First-principles data

formula; space group; system; method; result
intermetallic Cr2In; I4/mmm; (110) surface, d_slab = 6.4 Å; SevenNet-l3i5 (machine-learned potential); E_surf 1.60 J/m^2
Mg2ZnSTe2; P3m1; (11-20) surface, d_slab = 6.5 Å; PBE+D3(BJ); calculated band gap 2.19 eV